ωB97M-V/SMD//B3LYP-D4 gives aqueous Si–O scission in a SiF3-OSiH3 cluster used to model SiO2 (H2O as the attacking species, ethylenediamine as the promoter) (3 additional explicit water molecules, 1 M etchant, associative mechanism) (remark: this method missed its lab check; another path, with a much lower barrier, may be taken instead) an electronic part (gas phase) of the Gibbs activation barrier at 25 °C of 66.9 kJ/mol, an implicit solvation contribution to the free energy barrier at 25 °C of -31.6 kJ/mol, a ΔZPVE term in ΔG‡ (25 °C) of -1.5 kJ/mol, a thermal enthalpy contribution to the Gibbs free energy of activation at 25 °C of -2.9 kJ/mol and a −TΔ‡S (25 °C) of 8.2 kJ/mol. ωB97M-V/SMD//B3LYP-D4 predicts that the aqueous cleavage of the Hf-O bond of Hf(OH)3-OZr(OH)3 (a cluster model of doped or mixed HfO2) by OH⁻ (hydrolysis in 1 M etchant with 3 extra explicit solvent waters) (remark: this method missed its lab check; the metal has fewer neighbors than in many solids, so may react far more easily than its film; the metal may hold too few waters; ωB97M-V's barriers on metals are below measured ones; forms with a further bridge, which can be much lower, were left out) has an electronic part (gas phase) of the Gibbs activation barrier at 25 °C of 39.8 kJ/mol, an implicit solvation contribution to the free energy barrier at 25 °C of 12.4 kJ/mol, a ΔZPVE term in ΔG‡ (25 °C) of -0.9 kJ/mol, a thermal enthalpy contribution to the Gibbs free energy of activation at 25 °C of -2.5 kJ/mol and a −TΔ‡S (25 °C) of 4.3 kJ/mol. ωB97M-V/SMD//B3LYP-D4 predicts that the solution-phase oxidation by HO2⁻ of the Si–Ge linkage in SiH3–GeH3 (a cluster mimicking SiGe, with water as solvent) (reactants plus 3 explicit H2O, etchant conc. 1 M, multistep oxidative route) (remark: this method missed its lab check; ωB97M-V's barriers for Ge and SiGe are far above those from measured etch rates) has an electronic part (gas phase) of the Gibbs activation barrier at 25 °C of -79.7 kJ/mol, an implicit solvation contribution to the free energy barrier at 25 °C of 77.1 kJ/mol, a ΔZPVE term in ΔG‡ (25 °C) of 3.9 kJ/mol, a thermal enthalpy contribution to the Gibbs free energy of activation at 25 °C of 1.3 kJ/mol and a −TΔ‡S (25 °C) of 45.9 kJ/mol. ωB97M-V/SMD//B3LYP-D4 predicts that the aqueous cleavage of the Si-H bond of SiHF2-H by HF (3 further explicit waters, etchant at 1 mol/L, associative path) (remark: this method missed its lab check) has an electronic part (gas phase) of the Gibbs activation barrier at 25 °C of 13.3 kJ/mol, an implicit solvation contribution to the free energy barrier at 25 °C of 0.6 kJ/mol, a ΔZPVE term in ΔG‡ (25 °C) of -1.4 kJ/mol, a thermal enthalpy contribution to the Gibbs free energy of activation at 25 °C of 2.4 kJ/mol and a −TΔ‡S (25 °C) of 40.8 kJ/mol. ωB97M-V/SMD//B3LYP-D4 predicts that Si–N bond scission by aqueous HF/HCl in the SiN_x model cluster Si(NHSiH3)2(OH)-NHSiH3 (1 M pre-complexed etchant, +3 explicit H2O, associative route) (remark: this method missed its lab check; ωB97M-V's Si-N barriers are far below those from measured etch rates) has an electronic part (gas phase) of the Gibbs activation barrier at 25 °C of 69.0 kJ/mol, an implicit solvation contribution to the free energy barrier at 25 °C of -55.0 kJ/mol, a ΔZPVE term in ΔG‡ (25 °C) of 5.9 kJ/mol, a thermal enthalpy contribution to the Gibbs free energy of activation at 25 °C of -4.5 kJ/mol and a −TΔ‡S (25 °C) of 12.1 kJ/mol. ωB97M-V/SMD//B3LYP-D4 gives hydrolytic cleavage of the silicon–nitrogen bond of the SiCN model compound Si(CH2SiH3)(OH)2-NHSiH3 by H3O⁺ in aqueous acid (3 additional explicit water molecules, 1 M etchant, associative mechanism) (remark: this method missed its lab check; ωB97M-V's Si-N barriers are far below those from measured etch rates) an electronic part (gas phase) of the Gibbs activation barrier at 25 °C of -92.3 kJ/mol, an implicit solvation contribution to the free energy barrier at 25 °C of 61.7 kJ/mol, a ΔZPVE term in ΔG‡ (25 °C) of 13.3 kJ/mol, a thermal enthalpy contribution to the Gibbs free energy of activation at 25 °C of -6.7 kJ/mol and a −TΔ‡S (25 °C) of 68.9 kJ/mol. ωB97M-V/SMD//B3LYP-D4 predicts that the aqueous cleavage of the Si-O bond of Si(OH)3-OAl(OH)3⁻ (a cluster model of a silicate of Al) by acid hydrolysis with H3O⁺ (3 additional explicit water molecules, 1 M etchant, associative mechanism) (remark: this method missed its lab check; the metal has fewer neighbors than in many solids, so may react far more easily than its film; the metal may hold too few waters; forms with a further bridge, which can be much lower, were left out) has an electronic part (gas phase) of the Gibbs activation barrier at 25 °C of 72.2 kJ/mol, an implicit solvation contribution to the free energy barrier at 25 °C of 15.2 kJ/mol, a ΔZPVE term in ΔG‡ (25 °C) of -5.9 kJ/mol, a thermal enthalpy contribution to the Gibbs free energy of activation at 25 °C of -4.0 kJ/mol and a −TΔ‡S (25 °C) of 8.2 kJ/mol. ωB97M-V/SMD//B3LYP-D4 predicts that the aqueous cleavage of the Si-N bond of Si(SiH3)(NH2)2-NHSiH3 (a cluster model of silicon-rich nitride) by HF (3 additional explicit water molecules, 1 M etchant, associative mechanism) (remark: this method missed its lab check; probably overstates the barrier, as another protonated group would leave first; ωB97M-V's Si-N barriers are far below those from measured etch rates) has an electronic part (gas phase) of the Gibbs activation barrier at 25 °C of 48.2 kJ/mol, an implicit solvation contribution to the free energy barrier at 25 °C of 17.9 kJ/mol, a ΔZPVE term in ΔG‡ (25 °C) of 1.2 kJ/mol, a thermal enthalpy contribution to the Gibbs free energy of activation at 25 °C of -4.4 kJ/mol and a −TΔ‡S (25 °C) of 9.6 kJ/mol.